Calculated properties

formula & system & theory & remark & result \\
\hline
gas-phase EI fragmentation pathway MoBr(CO) + e⁻ → Mo(CO) + Br⁺ + 2e⁻ & - & ωB97M-V//ωB97X-D3(BJ) & not checked against measurements & 0 K thermochemical threshold energy 15.94 eV \\
an O vacancy in amorphous In-Ga-Zn oxide (In:Ga:Zn = 2:1:3) & 162-atom sample no. 7 & DD-PBE0 + transition-state theory with r2SCAN prefactors & a learned potential made the glass; not checked against measurements & log₁₀(D / cm² s⁻¹) in charge state +2 at 100 °C -20.4; log₁₀(D / cm² s⁻¹) in charge state +2 at 200 °C -16.3; log₁₀(D / cm² s⁻¹) in charge state +2 at 300 °C -13.6; log₁₀(D / cm² s⁻¹) in charge state +2 at 400 °C -11.8 \\
bare W(110) & reaction ZrCp(NMe2)3 → C11H22N3Zr* + H* (by C-H scission; ZrCp(NMe2)3 = (cyclopentadienyl)tris(dimethylamido)zirconium) at a full inhibitor layer of aniline (bound by aniline → C6H6N* + ½ H2; 2.0 per nm²), 1.48 nm² cell & optB88-vdW//r2SCAN+rVV10 & not checked against measurements & saddle-point energy relative to the isolated reactants -0.48 eV; ΔE$_{TS}$, inhibited minus uninhibited surface, each at its best site 2.34 eV; reaction energy to the adsorbed products, relative to the separated reactants -1.17 eV \\
hydroxylated m-HfO$_2$($\bar{1}$11) surface (OH coverage: 2.3 nm⁻² terminal, 2.3 nm⁻² bridging) & band of the bend of OH bonded to two Hf (the lower in wavenumber of 2 such; 2 modes per cell) at the reacting site before the step O-H* + Hf(OMe)4 → O-Hf(OMe)3* + MeOH, 1.3 nm² per periodic cell & r2SCAN+rVV10 & such values missed their lab check in r2SCAN+rVV10 & lowest harmonic frequency in the band 923 cm-1; harmonic frequency ω of the band's highest-frequency mode 943 cm-1 \\
amorphous oxide with a metal composition of In:Ga:Zn = 3:1:2 & O atom (bonded to 2 In and 2 Zn; 3.76 Å from the defect) at interstitial H (charge +1; as a hydroxyl; nearest metals In at 2.6 Å, In at 2.7 Å, Ga at 2.9 Å, In at 3.0 Å and Ga at 3.1 Å) & HSE06 on r2SCAN geometries & such values missed their lab check; a learned potential made the glass & NQCC C_Q for ¹⁷O -1.34 MHz \\
amorphous InGaZnO4 of low density (5.53 g/cm³) & O atom (bonded to 3 In and 1 Zn at 2.02 to 2.30 Å), defect-free, quenched sample 7 & HSE06 on r2SCAN geometries & such values missed their lab check; a learned potential made the glass & NQCC C_Q for ¹⁷O 2.20 MHz \\
F$_2$ on the bare titanium (0001) surface & coverage 0.84 per nm², reacted: split into 2 × F (on Ti), 1 F-F bond opened & r2SCAN+rVV10 & the slab's magnetism is unchecked; the slab's magnetism is probably much exaggerated; some Bader basins are ill defined & total Bader charge of the atoms originally in the adsorbate -1.62 e \\
the reaction Rh(cyclo[C(CH2)CHCHCHCH])(chd)* → Rh(chd)* + cyclo[C(CH2)CHCHCHCH]* on Rh(111) & chd: 1,3-cyclohexadiene & optB88-vdW//rev-vdW-DF2 & this method puts whole depositions too far uphill & surface reaction energy ΔE, each adsorbate in its own cell -0.29 eV \\